Computed values

transition-state theory on r2SCAN+rVV10 gives the reaction [C6H5N]H* + MoO2Cl2 → [C6H5N]MoO2Cl* + HCl at a full inhibitor layer of aniline (bound by aniline + OH* → C6H6N* + H2O; 3.4 per nm²) on amorphous SiO2 with 4.1×10¹⁴ OH/cm² (1.45 nm² cell, gas at 10 Pa) (remark: not checked against measurements; one patch of a glass that a learned potential made; the slab has a lower form; with estimated vibrations) a log10 of net reaction events per site per second at 250 °C, disregarding competing reactions of -11.7, a log10 of net reaction events per site per second at 400 °C, disregarding competing reactions of -9.2 and a log10 of net reaction events per site per second at 550 °C, disregarding competing reactions of -7.5.
transition-state theory on rev-vdW-DF2//r2SCAN+rVV10 predicts that the reaction Ru(tmm)(CO)3 → Ru(tmm)(CO)2* + CO (Ru(tmm)(CO)3 = tricarbonyl(trimethylenemethane)ruthenium) at a full inhibitor layer of aniline (bound by aniline + OH* → C6H6N* + H2O; 4.2 per nm²) on amorphous HfO2 with 6.7×10¹⁴ OH/cm² (1.19 nm² cell, gas at 10 Pa) (remark: not checked against measurements; a surface atom is drawn up, over an unknown barrier; from a constrained structure, not a true saddle; one patch of a glass that a learned potential made; the final products' energy is unknown; with estimated vibrations) has a log10 of net reaction events per site per second at 150 °C, disregarding competing reactions of -38.4, a log10 of net reaction events per site per second at 250 °C, disregarding competing reactions of -31.1 and a log10 of net reaction events per site per second at 350 °C, disregarding competing reactions of -26.2.